compound & symmetry & functional & remark & result \\
\hline
RuPd3 & Pm-3m & rSCAN & doubtful: it includes the strain energy of another functional's geometry & formation energy 0.22 eV/atom \\
Ir8Li3ZnGe4 & I4/mmm & r2SCAN & - & bulk modulus 201 GPa \\